Computed values

Compound  Space group  Case  Method  Remark  Result
NH$_{2}$/H-terminated Si(100)-(2×1) (one of each per dimer, all NH$_{2}$ on the same side of the dimer row)  -  band of the antisymmetric C-H stretch of CH3 bonded to C (6 modes per cell) at the reacting site after the step N-H* + Hf(NEtMe)4 → N-Hf(NEtMe)3* + HNEtMe, 1.2 nm² cell  PBEsol  not checked against measurements; the product may have lower forms; rough, from few k-points  I$_{IR}$ per cell (in-plane, x + y) 140 km/mol
Pca2₁ Hf$_{0.5}$Zr$_{0.5}$O$_{2}$ with Y on 6.25% and W on 3.12% of the cation sites  -  stress-free, one quasi-random Zr15Hf14Y2WO64 cell  LDA  not checked against measurements  computed band gap E$_{g}$ (counting any defect levels) 2.54 eV
Rh(111) with no preadsorbed species  -  band of the in-plane vibration of H bonded to three Rh (the higher in wavenumber of 2 such; one mode per cell) at the reacting site after the step N2H4 → NHNH2* + H* (N2H4 dissociates at a bond to H), 1.0 nm² cell  r2SCAN+rVV10  not checked against measurements; the product may have lower forms  surface-normal component of the infrared intensity per cell 0.0 km/mol
MgO  -  Mg-site Au, charge +1, spin 1, about Oh symmetry, nucleus: Mg with 6 O at 2.07 to 2.14 Å, 3.02 Å from the atom with the most spin, mean of 12 alike  HSE06  -  magnesium-25 quadrupole coupling constant eQV_zz/h 1.72 MHz; asymmetry parameter η 0.85; integrated spin magnetization in the atom's Voronoi volume -0.003 electrons; p-orbital spin population in the atom's PAW sphere -0.001 electrons
one Cl atom on a free-standing trigonal prismatic (1H) MoS$_{2}$ monolayer with one top-plane S atom removed  -  -  HSE06-D3(BJ) on r2SCAN+rVV10 geometries  barely checked against measurements  binding energy E$_{b}$ at the lowest-energy site (with respect to the isolated atom, positive for binding) 3.55 eV; E(adsorbed) − E(sheet) − ½E(Cl$_{2}$), deepest site -2.24 eV; energy relative to an adatom on the pristine sheet, at its deepest site -2.76 eV
amorphous 3:2:1 indium-gallium-zinc oxide  -  Ga atom (bonded to 4 O; 3.27 Å from the defect) at an O vacancy holding one H (charge +1; as H on metal; the missing O was bonded to 2 In, 1 Ga and 1 Zn; nearest metals Ga at 1.8 Å, Zn at 2.1 Å, In at 2.2 Å, In at 2.5 Å and In at 3.4 Å)  r²SCAN  not checked against measurements; a learned potential made the glass; without the cell's charged background, about 0.2 eV higher per unit of positive charge; with the core hole its sign may differ  Ga 1s BE shift (initial state only) vs. mean Ga BE of the defect-free film -0.19 eV; initial-state Ga 1s core-level binding energy shift relative to the same atom in the defect-free structure -0.14 eV
polar orthorhombic (Pca21) Hf0.5Zr0.5O2 with Al on 3.12% of the cation sites and P on 3.12% of the cation sites  -  stress-free, one quasi-random Hf15Zr15AlPO64 cell, uniform polarization reversal with the polar and spacer layers swapping roles  r2SCAN+rVV10  not checked against measurements  ΔE between final and initial polarization states, E$_{final}$ − E$_{initial}$, with dopants kept on their original sites -14.0 meV per formula unit; spontaneous polarisation along c, taken as half the switched charge 44.0 μC/cm2
wurtzite AlN  P63mc  Li on Al's site next to Y on Al's site, charge -1, spin 1/2, about Cs symmetry, nucleus: Al with 4 N at 1.84 to 1.91 Å, 1.84 Å from the atom with the most spin, mean of 2 alike  HSE06  the isotropic part lacks core polarization  a$_{iso}$(²⁷Al) -25.6 MHz; ²⁷Al dipolar hyperfine coupling b (A$_{∥}$ = a$_{iso}$ + 2b) 0.87 MHz